Simulation summary

Within r2SCAN ΔSCF on r2SCAN+rVV10 geometries, a surface Hf atom (bonded to 6 O, and to F of the adsorbate; 3.8 Å below the adsorbate-free surface's top heavy atom) beside intact adsorbed HfF4 on a-HfO2 functionalized with OH at 6.7 groups/nm² (adsorbate coverage of 0.84 per nm²) (remark: its lab check passed, but had no case like this; one small patch, and a learned potential made the glass; its calibration, in a metal, may not carry over; less sure for a transition metal in a compound) is found to have a core-level Hf 4f7/2 binding energy (from the vacuum level of the adsorbate-free surface, calibrated to one measured line) of 20.47 eV.